Calculated properties

According to GGA-PBEsol, polar orthorhombic (Pca21) HfO2 with In on 6.25% of the cation sites and compensating vacancies on 1.56% of the O sites ((001) film at +2% biaxial strain, one quasi-random Hf30In2O63 cell, uniform polarization reversal through the tetragonal structure) (remark: not checked against measurements; the tetragonal structure is no minimum here, so the path may pass by others) has a ΔEsw (switching barrier) of 54.0 meV per formula unit, an energy of the polarization-reversed state with respect to the starting state, for a fixed dopant arrangement of 0.9 meV per formula unit and a switched charge density along c divided by two (Ps) of 43.8 μC/cm².